Formula; Space group; System; Functional; Remark; Result
SrNb2Se6; P-31m, trigonal; -; PBEsol; doubtful: the gap is so narrow that the bands may be inverted; hole eff. mass (directional harmonic avg.) 0.201 m_0
C10H10Cl2ZnN6O2; P-1, triclinic; on the lattice of C10H10Cl2HgN6O2; r2SCAN+D3(BJ); -; hole eff. mass (directional harmonic avg.) 3.186 m_0
In3Ga2P4As; I-4m2, tetragonal; -; MVS; -; hole eff. mass (directional harmonic avg.) 0.254 m_0
HfPt2S2Se4; Cm, monoclinic; -; rev-vdW-DF2; doubtful; hole eff. mass (directional harmonic avg.) 0.763 m_0
Li4OBr2; I4/mmm, tetragonal; +2% biaxial strain in the (110) plane, other dimensions held; PBEsol; -; "hole eff. mass (directional harmonic avg.) 2.493 m_0; energy relative to the unstrained structure 2.856 meV per atom; average in-plane normal stress (+ tensile, − compressive) 1.514 GPa"
In2SeS; P-6m2; +2% biaxial strain in the (0001) plane; r2SCAN+D4; -; "hole eff. mass (directional harmonic avg.) 0.224 m_0; energy relative to the unstrained structure 5.898 meV per atom; average in-plane normal stress (+ tensile, − compressive) 1.676 GPa"
BiAlB2O6; C2, monoclinic; -; PBEsol; doubtful; hole eff. mass (directional harmonic avg.) 2.016 m_0
MnTiF6; P-1, triclinic; -2% biaxial strain in the (010) plane; BLYP; doubtful; hole eff. mass (directional harmonic avg.) 1.786 m_0